Simulation summary

crystal & space group & case & functional & Ba–N nearest-neighbour bond length for charge +1 [angstrom] & magnitude of the Ba displacement from its lattice site for defect charge +1 [angstrom] & Ba–N nearest-neighbour bond length for charge 0 [angstrom] & magnitude of the Ba displacement from its lattice site for defect charge 0 [angstrom] & Ba–N nearest-neighbour bond length for charge -1 [angstrom] & magnitude of the Ba displacement from its lattice site for defect charge -1 [angstrom] \\
\hline
InAl$_{7}$N$_{8}$ & Cm, no. 8 & barium-on-indium substitution, alloy with an ordered atomic arrangement & DFT-r2SCAN & 2.33 & 0.25 & 2.32 & 0.22 & 2.37 & 0.15 \\